{"compound": "HfO₂(1̄11) (monoclinic, hydroxylated, 2.3 terminal OH nm⁻² + 2.3 bridging OH nm⁻²)", "system": "N atom (in C7H11HfN; bonded to 2 C and Hf, and to Hf of the surface) of the adsorbed product of the step O-H* + O-Hf(C5H5)(NMe2)2* → (O)2Hf(C5H5)(NMe2)* + HNMe2 (earlier: HfCp(NMe2)3 binds at O-H and loses NMe2 as HNMe2), 0.76 nm⁻² coverage", "method": "HSE06 ΔSCF on r2SCAN+rVV10 geometries", "remark": "its lab check passed, but had no case like this; the product may have lower forms", "core-level N 1s binding energy (from the vacuum level of the adsorbate-free surface, calibrated to one measured line) [eV]": 403.16}
{"compound": "amorphous Si₃N₄ bearing 4.3 NH₂ groups and 4.3 NH groups per square nanometer", "system": "surface N atom (bonded to H, N and Si; donating an H bond to N; 1.6 Å below the adsorbate-free surface's top heavy atom) beside reacted F2 (split into 2 × F (on Si)), 0.86 nm⁻² coverage", "method": "PBEsol ΔSCF on r2SCAN+rVV10 geometries", "remark": "its lab check passed, but had no case like this; one small patch, and a learned potential made the glass; the surface is metastable, as it has a lower form; other products may be lower", "core-level N 1s binding energy (from the vacuum level of the adsorbate-free surface, calibrated to one measured line) [eV]": 402.35, "core-level N 1s binding-energy shift (relative to the substrate's own line) [eV]": 1.19}
{"compound": "α-cristobalite SiO₂ (101) with silanol number α_OH = 4.9 nm⁻² (single silanols)", "system": "N atom (in C10H23MoN3; bonded to 2 C and Mo) of the adsorbed product of the step O-Mo(NtBu)2(NMe2)* + O → O-Mo(NtBu)2(NMeCH2)* + OH (earlier: Mo(NtBu)2(NMe2)2 binds at O-H and loses NMe2 as HNMe2), 0.61 nm⁻² coverage", "method": "HSE06 ΔSCF on r2SCAN+rVV10 geometries", "remark": "its lab check passed, but had no case like this; the product may have lower forms", "core-level N 1s binding energy (from the vacuum level of the adsorbate-free surface, calibrated to one measured line) [eV]": 405.25}
{"compound": "adsorbate-free Rh (111) facet", "system": "N atom (bonded to 2 H, and to 2 Rh of the surface) of intact adsorbed NH2, 1.01 nm⁻² coverage", "method": "PBEsol ΔSCF on r2SCAN+rVV10 geometries", "core-level N 1s binding energy (from the Fermi level, calibrated to one measured line) [eV]": 398.20}
{"compound": "adsorbate-free Mo (110) facet", "system": "N atom (in H6NSi3; bonded to 3 Si, and to Mo of the surface) of reacted trisilylamine (split into H7NSi3 (on Mo) and 2 × H (on Mo)), 0.89 nm⁻² coverage", "method": "PBEsol ΔSCF on r2SCAN+rVV10 geometries", "remark": "its lab check passed, but had no case like this; other products may be lower", "core-level N 1s binding energy (from the Fermi level, calibrated to one measured line) [eV]": 397.47}
{"compound": "clean (010) face of orthorhombic NiSi (Pnma, shortest axis b)", "system": "N atom (in N2; bonded to N, and to Ni of the surface) of reacted N2O (split into N2 (on Ni) and O (on Si)), 0.89 nm⁻² coverage", "method": "PBEsol ΔSCF on r2SCAN+rVV10 geometries", "remark": "its lab check passed, but had no case like this; the thin slab distorts; the surface is metastable, as it has a lower form; other products may be lower", "core-level N 1s binding energy (from the Fermi level, calibrated to one measured line) [eV]": 400.45}
{"compound": "gaseous tris(dimethylamido)antimony (Sb(NMe2)3)", "system": "N atom (bonded to 2 C and Sb; one of 3 alike), free gas-phase molecule", "method": "PBEsol ΔSCF on r2SCAN+rVV10 geometries", "remark": "its lab check passed, but lacked some of these elements", "core-level N 1s binding energy (from the vacuum level, calibrated to one measured line) [eV]": 403.49, "core-level N 1s binding-energy shift (relative to N bonded to 3 H in gaseous NH3) [eV]": -2.03}
{"compound": "AlN (101̄0) face with all top aluminum sites singly occupied by NH₂ and all top nitrogen sites singly occupied by hydrogen", "system": "surface N atom (bonded to 2 H and Al, and to Al of the adsorbate; donating 2 H bonds to N; level with the adsorbate-free surface's top heavy atom) beside the adsorbed product of the step N-H* + AlMe3 → N-AlMe2* + CH4, 1.08 nm⁻² coverage", "method": "r2SCAN ΔSCF on r2SCAN+rVV10 geometries", "remark": "its lab check passed, but had no case like this; the product may have lower forms", "core-level N 1s binding energy (from the vacuum level of the adsorbate-free surface, calibrated to one measured line) [eV]": 402.63, "core-level N 1s binding-energy shift (relative to the substrate's own line) [eV]": 1.77, "initial-state part of the N 1s shift (relative to the substrate's own line) [eV]": 0.72, "final-state (screening) part of the N 1s shift (relative to the substrate's own line) [eV]": 1.05}